| Formula | Space group | System | Theory | Ce–P nearest-neighbour bond length for charge 0 [Å] | Δr(Ce) from the lattice site, q = 0 [Å] |
|---|---|---|---|---|---|
| InAl3P4 | P-43m | Ce on Al's site, an ordered alloy | DD-RSH-CAM | 2.73 | 0.08 |